Calculated properties

Formula  Space group  System  Method  Maximum dynamically screened moment of a d shell in the paramagnetic state [μB]  Largest instantaneous d-electron local moment [μB]
cubic Fe4 Ti1 Zn1  F-43m  Ga(Zn) center, 1 out of 4  PBEsol+DMFT  1.123  2.062
monoclinic Ga4 Ir2 Mn1  C2/m  -  PBEsol+DMFT  3.106  3.337